Compound  System  Theory  Remark  Result
polar orthorhombic (Pca21) HfO2 with Tm on 12.5% of the cation sites and compensating vacancies on 3.12% of the O sites  stress-free, one quasi-random Hf28Tm4O62 cell, uniform polarization reversal through the tetragonal structure  r²SCAN  the same calculation in r2SCAN+rVV10 missed its lab check; real films switch at far lower fields  intrinsic coercive field for forward switching, from the steepest slope of the energy path 10.3 MV/cm; intrinsic coercive field from the maximum slope of the switching path, backward 3.6 MV/cm
pristine AlN(10$\bar{1}$0)  reacted SiH2I2 (split into H2ISi (on Al and N) and I (on Al)), adsorption density 1.08 nm⁻²  r2SCAN on r2SCAN+rVV10 geometries  other products may be lower  E$_{vac}$(with adsorbate) − E$_{vac}$(without adsorbate) 0.21 eV
OH-terminated α-cristobalite SiO$_{2}$(101) with 4.9 OH nm⁻² as single silanols  reaction O-SiH2Me* + NH3 → O-SiHMe(NH2)* + H2 (co-reactant's ligand exchange; following O-H* + SiH3Me → O-SiH2Me* + H2; the grafted Si is bonded to one O of the surface), A$_{cell}$ = 1.63 nm²  r2SCAN+rVV10  -  lower bound on the magnitude of the TS imaginary frequency 583 cm-1
bare Si(100), with buckled dimers (p(2×2))  one impact of a neutral 75 eV Ar atom, incident along the normal, on a line that passes 1.79 Å from Si at the top and 0.84 Å from Si 1.4 Å below the top, slab at 0 K  r2SCAN+rVV10 on r2SCAN geometries  not checked against measurements; the slab is thin for this impact; not converged with the k-mesh; one trajectory, not a mean  E$_{final}$ − E$_{initial}$ (relaxed slab + outgoing species at rest vs. untouched slab + free projectile) 12.64 eV
hexagonal GaN  indium–cadmium complex (InGa–CdGa), charge +1, spin 1, about C1 symmetry, nucleus: Ga with 4 N at 1.93 to 1.96 Å, 1.96 Å from the atom with the most spin  DD-PBE0 on HSE06 geometries  -  nuclear quadrupole coupling constant (NQCC) of gallium-69 12.9 MHz; site spin magnetisation (Voronoi-cell integration) -0.002 electrons
amorphous oxide with a metal composition of In:Ga:Zn = 2:1:1  Zn atom (bonded to 5 O; 3.22 Å from the defect) at interstitial H (charge -1; as a hydroxyl; nearest metals Ga at 2.2 Å, Zn at 2.3 Å, In at 2.4 Å, In at 3.0 Å and In at 3.0 Å)  HSE06 on r2SCAN geometries  such values missed their lab check; a learned potential made the glass; it may ionize in a larger cell; metals trap two of the electrons, and in HSE06 such forms are almost never as stable as charge +1  nuclear quadrupole coupling constant C_Q of ⁶⁷Zn 26.9 MHz
Ge(SiH$_{3}$)(OH)F-SiH$_{3}$ cluster model of SiGe in the second intermediate state of germanium–silicon bond scission by OH⁻ in water  3 further explicit waters, etchant at 1 mol/L, associative path; at this point: with the bond broken and a new group on the center  ωB97M-V/SMD//B3LYP-D4  -  IAO atomic charge at the Ge centre 1.37 e; IAO charge q(Si) of the leaving atom -0.27 e
amorphous oxide with a metal composition of In:Ga:Zn = 10:1:1  O atom (bonded to 2 In, 1 Ga and 1 Zn; 3.01 Å from the defect) at an O vacancy holding one H (charge +1; as H on metal; the missing O was bonded to 2 In and 1 Ga; nearest metals Ga at 2.0 Å, In at 2.3 Å, In at 2.7 Å, Zn at 3.7 Å and Ga at 3.8 Å)  r²SCAN  such values missed their lab check; a learned potential made the glass  ¹⁷O C_Q -2.60 MHz; EFG asymmetry parameter η 0.48
Y-doped polar orthorhombic Hf$_{0.5}$Zr$_{0.5}$O$_{2}$ (Pca2₁) with Y on 12.5% of cation sites and charge-compensating vacancies on 3.12% of O sites  polar-phase (111) in-plane lattice, ε$_{∥}$ = +2%, this phase in its lowest-energy epitaxial orientation, single quasirandom Hf$_{14}$Zr$_{14}$Y$_{4}$O$_{62}$ supercell  HSE06 on r2SCAN+rVV10 geometries  not checked against measurements; the best-oriented polar phase is strongly distorted  theoretical E$_{gap}$ (counting any defect levels) 5.27 eV
anatase TiO$_{2}$  titanium-site nickel (NiTi), μ$_{tot}$(q = +2) = 2 μB, μ$_{tot}$(q = +1) = 1 μB  HSE  the same atoms are lower as another defect; from an extrapolated curve; such values missed their lab check  relaxation energy in charge state +2, from the equilibrium geometry of charge state +1 1.13 eV; Huang–Rhys S of the final charge state +2 after a vertical transition at the geometry of charge state +1 28
O interstitial defect in amorphous In$_{2}$O$_{3}$  site hosting a peroxo group at defect charge 0, one O bound to two In (2.16, 2.22 Å) and the other to three In (2.11, 2.33, 2.53 Å)  HSE  a learned potential made the glass; not checked against measurements, and a related check on crystals missed; the RPA puts such levels lower in energy; one site in one model  E$_{c}$ − ε(0/2-) 0.68 eV
reaction Ir(CH2CHCHCH2)(Cp)* → Ir(cyclo[CCHCHCHCH])(CH2CHCHCH2)* + H* on Ir(211)  -  harmonic transition-state theory on rev-vdW-DF2  this method missed its lab check on barriers  log10(k$_{f}$/s⁻¹) at 200 °C 11.2; log10(k$_{f}$/s⁻¹) at 300 °C 11.5; log10(k$_{f}$/s⁻¹) at 400 °C 11.8